crystal	space group	functional	remark	result
Lu4Si3GeO14	Pm	MACE-MPA-0 (machine-learned potential)	-	Hill shear modulus 64.74 GPa; Hill-averaged Young's modulus 163.4 GPa; VRH Poisson's ratio 0.262; polycrystalline P-wave velocity 5.596 km s⁻¹; polycrystalline transverse sound velocity 3.178 km s⁻¹; Θ$_{D}$ (elastic) 450.5 K
ZrSn2S5Se	P3m1	PET-OMat-S+D3(BJ) (machine-learned potential)	-	Hill shear modulus 22.76 GPa; Hill-averaged Young's modulus 57.20 GPa; stiffness matrix element C11 123.7 GPa; stiffness matrix element C12 34.22 GPa; stiffness matrix element C13 13.97 GPa; stiffness matrix element C33 40.03 GPa
SrFe$_{2}$PAs	I4mm	PET-OMAD-S (machine-learned potential)	-	Hill shear modulus 47.97 GPa; Hill-averaged Young's modulus 120.0 GPa; stiffness matrix element C11 188.5 GPa; stiffness matrix element C12 59.74 GPa; stiffness matrix element C13 61.67 GPa; stiffness matrix element C33 71.78 GPa
CdHg$_{4}$Se$_{2}$Te$_{3}$	I$\bar{4}$m2	Stillinger-Weber (force field)	-	Hill shear modulus 16.90 GPa; Hill-averaged Young's modulus 45.15 GPa; stiffness matrix element C11 70.40 GPa; stiffness matrix element C12 29.67 GPa; stiffness matrix element C13 37.26 GPa; stiffness matrix element C33 62.27 GPa
Ti$_{2}$InAl	P4/mmm	PET-OMat-S (machine-learned potential)	-	Hill shear modulus 57.09 GPa; Hill-averaged Young's modulus 144.0 GPa; stiffness matrix element C11 180.0 GPa; stiffness matrix element C12 46.27 GPa; stiffness matrix element C13 73.56 GPa; stiffness matrix element C33 156.8 GPa
zirconium germanate	I$\bar{4}$m2	rigid-ion Morse (force field)	doubtful: it relaxed to a cell whose proportions differ from the given one's by over 8%	Hill shear modulus 82.69 GPa; Hill-averaged Young's modulus 220.1 GPa; stiffness matrix element C11 437.2 GPa; stiffness matrix element C12 125.3 GPa; stiffness matrix element C13 143.6 GPa; stiffness matrix element C33 285.5 GPa
Cd$_{3}$HgZn$_{3}$Se$_{7}$	R3m	DFT (PBEsol)	-	Hill shear modulus 18.92 GPa; Hill-averaged Young's modulus 50.98 GPa; stiffness matrix element C11 83.07 GPa; stiffness matrix element C12 40.60 GPa; stiffness matrix element C13 38.97 GPa; stiffness matrix element C33 99.60 GPa
AgIn$_{3}$As$_{2}$Te$_{2}$	P$\bar{4}$m2	DFT (PBEsol)	-	Hill shear modulus 18.42 GPa; Hill-averaged Young's modulus 49.19 GPa; stiffness matrix element C11 77.78 GPa; stiffness matrix element C12 29.43 GPa; stiffness matrix element C13 41.62 GPa; stiffness matrix element C33 67.03 GPa
Ag$_{5}$Cu$_{3}$	P4/mmm	PET-OMAD-S (machine-learned potential)	-	Hill shear modulus 40.41 GPa; Hill-averaged Young's modulus 109.6 GPa; stiffness matrix element C11 188.2 GPa; stiffness matrix element C12 83.29 GPa; stiffness matrix element C13 113.9 GPa; stiffness matrix element C33 142.8 GPa
Nb$_{4}$W$_{3}$Mo$_{2}$	P$\bar{3}$m1	MACE-MPA-0 (machine-learned potential)	-	Hill shear modulus 91.03 GPa; Hill-averaged Young's modulus 246.1 GPa; stiffness matrix element C11 396.1 GPa; stiffness matrix element C12 205.9 GPa; stiffness matrix element C13 232.6 GPa; stiffness matrix element C33 352.3 GPa
Ag$_{2}$SbGaO$_{4}$	P$\bar{3}$m1	MACE-MPA-0 (machine-learned potential)	-	Hill shear modulus 25.15 GPa; Hill-averaged Young's modulus 69.64 GPa; stiffness matrix element C11 115.6 GPa; stiffness matrix element C12 72.00 GPa; stiffness matrix element C13 78.16 GPa; stiffness matrix element C33 290.7 GPa
Zr$_{3}$In	Pm$\bar{3}$n	PET-OMAD-S (machine-learned potential)	-	Hill shear modulus 31.45 GPa; Hill-averaged Young's modulus 84.92 GPa; stiffness matrix element C11 172.0 GPa; stiffness matrix element C12 55.66 GPa; stiffness matrix element C44 20.30 GPa; VRH Poisson's ratio 0.350
MgCdZn$_{4}$Te$_{6}$	Pmm2	PET-OMat-S+D3(BJ) (machine-learned potential)	-	Hill shear modulus 17.63 GPa; Hill-averaged Young's modulus 46.78 GPa; VRH Poisson's ratio 0.326; polycrystalline P-wave velocity 3.570 km s⁻¹; polycrystalline transverse sound velocity 1.813 km s⁻¹; Θ$_{D}$ (elastic) 194.6 K
Ta2CoNi3	R-3m	SevenNet-l3i5 (machine-learned potential)	-	Hill shear modulus 82.38 GPa; Hill-averaged Young's modulus 221.6 GPa; highest zone-center phonon frequency of the computed cell 392.1 cm-1; VRH Poisson's ratio 0.345; polycrystalline P-wave velocity 5.194 km s⁻¹; polycrystalline transverse sound velocity 2.528 km s⁻¹
WTiRu$_{6}$	P$\bar{6}$m2	PET-MAD-S 1.6 (machine-learned potential)	-	Hill shear modulus 81.00 GPa; Hill-averaged Young's modulus 218.7 GPa; stiffness matrix element C11 336.1 GPa; stiffness matrix element C12 212.1 GPa; stiffness matrix element C13 160.5 GPa; stiffness matrix element C33 452.1 GPa
MgHg$_{2}$BeTe$_{4}$	P$\bar{4}$m2	PET-OMat-S (machine-learned potential)	-	Hill shear modulus 16.32 GPa; Hill-averaged Young's modulus 42.91 GPa; stiffness matrix element C11 62.25 GPa; stiffness matrix element C12 20.00 GPa; stiffness matrix element C13 32.10 GPa; stiffness matrix element C33 54.51 GPa